Computed values

MACE-MPA-0 (machine-learned potential) gives Mo<sub>3</sub>Mn<sub>3</sub>Pt<sub>2</sub> [P-6m2] an elastic constant C44 of 68.45 GPa and a Poisson's ratio (Hill average) of 0.307.